When a (001) slab of OsNbTi₄ [C2/m, No. 12] is calculated with r²SCAN, the surface energy is 2.30 J/m2.